DFT results

amorphous Al2O3 surface with an OH density of 7.2 nm⁻², reaction MoOF4 → MoOF3* + F* at a full inhibitor layer of acetylacetone (enol) (bound by Hacac + OH* → C5H7O2* + H2O; 3.6 per nm²), less one molecule per cell,, cell footprint 1.11 nm², gas pressure set to 10 Pa | transition-state theory on rev-vdW-DF2//r²SCAN+rVV10 (remark: not checked against measurements; from a constrained structure, not a true saddle; in the adsorbed product the ligand only bridges to the surface; one patch of a glass that a learned potential made; the product can fall back, so it assumes a further step that takes 1 s; the slab has a lower form; the true top may be higher; with estimated vibrations) | log10 of the net rate per site in s⁻¹, ignoring competing reactions (250 °C) -2.0 | log10 of the net rate per site in s⁻¹, ignoring competing reactions (400 °C) -4.7 | log10 of the net rate per site in s⁻¹, ignoring competing reactions (550 °C) -6.4
methyl-terminated amorphous SiO2 with residual OH (2.8 Si-CH3 and 1.4 OH per nm²), a model of SiOCH, reaction O-H* + Ru(EtCp)2 → O-Ru(EtCp)* + EtCpH (Ru(EtCp)2 = bis(ethylcyclopentadienyl)ruthenium), cell footprint 1.45 nm², gas pressure set to 10 Pa | transition-state theory on rev-vdW-DF2//r²SCAN+rVV10 (remark: this method missed its lab check on sticking probabilities; a higher saddle may lie on the way; one patch of a glass that a learned potential made; the product can fall back, so it assumes a further step that takes 1 s; the slab may have a lower form) | log10 of the net rate per site in s⁻¹, ignoring competing reactions (150 °C) -17.8 | log10 of the net rate per site in s⁻¹, ignoring competing reactions (250 °C) -13.6 | log10 of the net rate per site in s⁻¹, ignoring competing reactions (350 °C) -10.9 | log10 of the net rate per site in s⁻¹, ignoring competing reactions (450 °C) -9.3
Mo (110), bare, reaction MoCl5 → MoCl4* + Cl* at a full inhibitor layer of pyrrole (bound by pyrrole → C4H4N* + ½ H2; 4.6 per nm²), 1.54 nm² surface unit cell | r²SCAN+rVV10 (remark: not checked against measurements; the inhibitors move aside, over an unknown barrier) | reaction energy (from the separated reactants to the adsorbed products) -2.43 eV
N at the Σ13 (31-40)[0001] symmetric tilt grain boundary in hcp Ru, one solute atom per 0.83 nm² | r2SCAN meta-GGA (remark: only its sign was checked against measurements; the host has moments that may be an artifact) | Rice-Wang change in the work of separation per solute atom (negative if embrittling) (solute at its most stable site on either fracture surface) -1.18 eV | change in the work of separation per area (solute at its most stable site on either fracture surface) -0.23 J/m²
polar Pca2₁ Hf0.5Zr0.5O2 containing Dy on 12.5% of cation sites together with compensating O-site vacancies on 3.12% of O sites, no applied stress, one SQS realization with cell contents Hf14Zr14Dy4O62 | DFT-LDA (remark: not checked against measurements) | Hill bulk modulus 223 GPa | Hill shear modulus 90 GPa
Li/Nb co-substituted wurtzite GaN with cation-site fractions of 12.5% Li and 12.5% Nb, no applied stress, one SQS realization with cell contents Ga36Li6Nb6N48 | r²SCAN+rVV10 | density 5.629 g/cm³
interstitial B segregated to the RuAl(110)/TiN(111) interface with Ti termination of the TiN, solute coverage 1 atom per 1.64 nm², 13:21 coincidence cell, 11.3° rotation, TiN strained 1.7% and -1.2% | RPBE (remark: not checked against measurements; an idealized interface, with no sites tried inside the TiN) | segregation energy from an interstitial site in bulk RuAl (negative if bound) (most stable site) -0.95 eV
surface step AlH(N(CH3)3)* → AlH* + N(CH3)3* on the Al/Ni-terminated NiAl(110) surface | r²SCAN+rVV10//rev-vdW-DF2 (remark: this method puts whole depositions too far uphill) | reaction energy (each species adsorbed separately) 0.11 eV
amorphous InGaZnO_x (In/Ga/Zn molar ratio 1/3/6), O atom (bonded to 1 In and 2 Ga; 2.60 Å from the defect) at interstitial H (charge -1; as H on metal; nearest metals Zn at 1.6 Å, Zn at 1.7 Å, Ga at 2.3 Å, Zn at 2.8 Å and In at 3.1 Å) | HSE06 on r²SCAN geometries (remark: such values missed their lab check; a learned potential made the glass; usually not the lowest form at this charge) | quadrupole coupling C_Q of ¹⁷O 5.56 MHz
polar Pca2₁ HfO2 containing Gd on 12.5% of cation sites together with compensating O-site vacancies on 3.12% of O sites, (111) film, equibiaxial strain +2%, one SQS realization, cell contents Hf28Gd4O62 | DFT-LDA (remark: not checked against measurements; the polar phase is strongly distorted; 4f levels left out) | calculated band gap (counting any defect levels) 3.77 eV
amorphous InGaZnO4 (cooled at 3 K/ps), Ga atom (bonded to 4 O at 1.80 to 1.94 Å), defect-free, quenched sample 2 | LAK on r²SCAN geometries (remark: such values missed their lab check; a learned potential made the glass) | quadrupole coupling C_Q of ⁷¹Ga 18.7 MHz
molybdenum disilicide (I4/mmm), free-standing 1.81 nm thick (110) film, 8-atomic-layer-thick film | r2SCAN meta-GGA | density of states at the Fermi level 0.332 states/(eV atom)
the gas-phase reaction CH3CH2SH + cyclo[OSiH2OSiH2] → CH3CH2SSiH2OSiH2OH, second reactant: a molecular model of a siloxane ring of two Si; surface modeled: silica | PBE0-D3(BJ)//ωB97X-D3(BJ) (remark: not checked against measurements) | activation enthalpy at 298 K (from separated reactants, singlet path) 62.3 kJ/mol
O3 on an initially clean (110) surface of InP, coverage 0.68 per nm², reacted: split into 3 × O (on In and P), 2 O-O bonds opened | r²SCAN+rVV10 (remark: this method missed its lab check; other products may be lower) | reactive adsorption energy from the gas (negative if exothermic) -9.93 eV
the aqueous reaction H2O + SiCl3(OH) → HCl + SiCl2(OH)2, undissociated molecules at 1 mol/L in pure water, no explicit solvent | PBE0-D3(BJ)/SMD//B3LYP-D4 (remark: checked against only a few measurements) | Gibbs energy of reaction at 25 °C -18.4 kJ/mol
diamond cubic Si (Fd-3m), Al on Si's site next to interstitial Fe, charge 0, spin 3/2, about Cs symmetry, nucleus: Al with 4 Si at 2.38 to 2.49 Å and 1 Fe at 2.46 Å, part of the defect, 2.46 Å from the atom with the most spin | HSE06 hybrid DFT (remark: the isotropic part lacks core polarization) | isotropic ²⁷Al hyperfine coupling a -3.70 MHz | axial ²⁷Al hyperfine coupling b (A∥ = a + 2b) -0.66 MHz
YNiSi3 (Cmmm), crystal structure from r2SCAN, cell edges a, c, b in order of increasing length | r²SCAN + SOC + Boltzmann transport with a constant mean free path (remark: the same calculation in r2SCAN missed its lab check; a component's sign depends on the scattering that is assumed; so anisotropic that a polycrystal's value can lie far from the mean) | ordinary weak-field Hall coefficient at 295 K (negative if electron-like) (field along a) -0.719 ×10⁻¹⁰ m³/C | ordinary weak-field Hall coefficient at 295 K (negative if electron-like) (field along b) 4.91 ×10⁻¹⁰ m³/C | ordinary weak-field Hall coefficient at 295 K (negative if electron-like) (field along c) -4.14 ×10⁻¹⁰ m³/C | ordinary weak-field Hall coefficient at 295 K (negative if electron-like) (averaged over directions) 0.017 ×10⁻¹⁰ m³/C
2H-tungsten diselenide, chlorine–chlorine defect pair (Cl_Se–Cl_Se), 2H polytype, at the measured lattice, charge 0, atom: Cl with 3 W at 2.52 to 2.53 Å and 6 Se at 3.24 to 3.25 Å, part of the defect | r²SCAN ΔSCF (remark: such values missed their lab check, which had only other elements) | core-level Cl 2p binding-energy shift (relative to Cl on Se's site at charge +1) -1.27 eV | initial-state part of the Cl 2p shift (relative to Cl on Se's site at charge +1) -1.05 eV | final-state (screening) part of the Cl 2p shift (relative to Cl on Se's site at charge +1) -0.22 eV
first transition state in the aqueous cleavage of the Ge-N bond of Ge(OH)3-NH2 (a cluster model of the oxidised surface of a nitride of Ge) by H2O2 (keeping its O-O bond), 3 further explicit waters, etchant at 1 mol/L, associative path; at this point: Ge-O forms and 2 H transfers | ωB97M-V/SMD//B3LYP-D4 | Ge-N Wiberg bond order (bond to the leaving group) 0.50 | intrinsic atomic orbital charge on the central Ge 1.70 e | intrinsic atomic orbital charge on the leaving N -0.75 e | Ge-O Wiberg bond order (forming bond) 0.38
gas-phase reaction TiCpMe3 → TiCpMe2 + Me | ωB97M-V//PBE0-D3(BJ) | bond dissociation enthalpy at 298 K 226.3 kJ/mol | Gibbs energy of reaction at 298 K and 1 bar 178 kJ/mol | Gibbs energy of reaction at 500 K and 1 bar 146 kJ/mol | Gibbs energy of reaction at 700 K and 1 bar 116 kJ/mol
interstitial O2 molecule in 1:4:1 amorphous In-Ga-Zn oxide (ratio In:Ga:Zn), next to a cavity, relaxed structure at charge 0: triplet O2 bound to Zn through one O at 2.44 Å, second O not metal-bound | r2SCAN meta-GGA (remark: a learned potential made the glass; not checked against measurements, and a related check on crystals missed; one site in one model) | transition level below conduction band (0/-2) 0.71 eV | transition level below conduction band (0/-1) 0.49 eV | transition level below conduction band (-1/-2) 0.94 eV
Al in place of one Sc atom 0.2 Å below the Al/Sc-terminated Al3Sc(111) surface | r²SCAN+rVV10 on rescaled rev-vdW-DF2 geometries (remark: the same calculation in rev-vdW-DF2 missed its lab check on pure metals) | substitution energy (Al taken from solid Al, Sc returned to solid Sc) 1.85 eV | segregation energy (from the like site 4.9 Å deep, negative if this site is favored) -0.95 eV
ruthenium monosilicide (Pm-3m), Ru on Si's site paired with one Si vacancy | r2SCAN meta-GGA (remark: this method missed its lab check on diffusion in compounds; uses lower magnetic states in which it wasn't relaxed) | effective formation energy (stoichiometric crystal at 300 °C) 4.99 eV
RhAl (Pm-3m), free-standing 0.63 nm thick (110) film, 3 atomic layers, with 8 Cl atoms/nm² adsorbed in an ordered layer on the top face, 300 K, current along [001] | RPBE on rescaled r²SCAN geometries (remark: not checked against measurements; the adsorbed atoms are so close that they probably repel and overlap) | ballistic conductance per width (Fermi level shifted by -0.2 eV) 5.22 G₀/nm | ballistic conductance per width (Fermi level shifted by -0.1 eV) 5.42 G₀/nm | ballistic conductance per width (Fermi level shifted by +0.1 eV) 5.90 G₀/nm | ballistic conductance per width (Fermi level shifted by +0.2 eV) 5.60 G₀/nm
TaO(OH)2-NHTaO(OH)2 + H2O reaction (aq, Ta–N cleavage, cluster model of oxidized Ta nitride surface), microsolvated by 3 additional waters, hydrolysis in pure water | PBE0-D3(BJ)/SMD//B3LYP-D4 (remark: this method missed its lab check; the metal has fewer neighbors than in many solids, so may react far more easily than its film; the metal may hold too few waters; ωB97M-V's barriers on metals are below measured ones; forms with a further bridge, which can be much lower, were left out) | Gibbs energy barrier at 25 °C (largest rise from the reactants or any minimum reached first) 40.9 kJ/mol | log10 of the Eyring rate per bond in s⁻¹ (25 °C, in pure water) 5.6
β-Si3N4(0001) with 6.0 NH2 and 6.0 NH per nm², surface N atom (bonded to 2 Si, and to Hf of the adsorbate; 1.4 Å below the adsorbate-free surface's top heavy atom) beside the adsorbed product of the step N-H* + HfCl4 → N-HfCl3* + HCl, coverage 0.67 per nm² | HSE06 ΔSCF on r²SCAN+rVV10 geometries (remark: its lab check passed, but had no case like this; the product may have lower forms) | core-level N 1s binding energy (from the vacuum level of the adsorbate-free surface, calibrated to one measured line) 399.93 eV | core-level N 1s binding-energy shift (relative to the substrate's own line) -0.50 eV
GaAs (F-43m), Si on Ga's site at the As core of the 30° Shockley partial, Burgers vector 1/6⟨112⟩, line along ⟨110⟩, glide plane (111), core structure: glide set, with its core atoms paired along the line, one defect per 16.0 Å of line | r2SCAN meta-GGA (remark: not checked against measurements; includes the potential of a charged line, which depends on the cell) | transition level above the bulk valence band (+1/-1, at the core) 0.42 eV
transition state of the gas-phase reaction HfCp2Cl2 + SiH3NHSiH3 → Hf(N(SiH3)2)Cp2Cl + HCl, singlet path; second reactant: a molecular model of an imide bridge; surface modeled: silicon nitride | ωB97X-D3(BJ) | magnitude of the imaginary frequency 588 cm-1 | total Hirshfeld charge on the first reactant's atoms 0.09 e
wurtzite GaN (P63mc), Bi on Ga's site, neutral | GGA-PBEsol | on-site force constant of Bi (softest direction) 17.6 eV/Å² | on-site force constant of Bi (intermediate direction) 18.2 eV/Å² | on-site force constant of Bi (stiffest direction) 18.2 eV/Å²
Ge on Ga's site in free-standing monolayer GaTe | r²SCAN+rVV10 (remark: a lower bound, as the guest's own compounds aren't counted; not checked against measurements) | formation energy when neutral (Ga-rich, with Ge from diamond-structure Ge) 1.59 eV | formation energy when neutral (Te-rich, with Ge from diamond-structure Ge) 0.88 eV
gaseous tetrakis(dimethylamino)silane (Si(NMe2)4), C atom (bonded to 3 H and N; one of 8 alike), isolated molecule | HSE06 ΔSCF on r²SCAN+rVV10 geometries | core-level C 1s binding energy (from the vacuum level, calibrated to one measured line) 291.00 eV | core-level C 1s binding-energy shift (relative to C bonded to 4 H in gaseous CH4) 0.16 eV
amorphous HfO2 surface with an OH density of 6.7 nm⁻², reaction O-H* + HfCp2Cl2 → O-Hf(C5H5)2Cl* + HCl (HfCp2Cl2 = dichlorobis(cyclopentadienyl)hafnium) at a full inhibitor layer of acetic acid (bound by AcOH + OH* → C2H3O2* + H2O; 6.7 per nm²), less one molecule per cell,, 1.19 nm² surface unit cell | HSE06-D3(BJ)//r²SCAN+rVV10 (remark: not checked against measurements; a surface atom is drawn up, over an unknown barrier; one patch of a glass that a learned potential made) | reaction energy (from the separated reactants to the adsorbed products) 0.16 eV | reaction energy (from the separated reactants to the separated products) 0.45 eV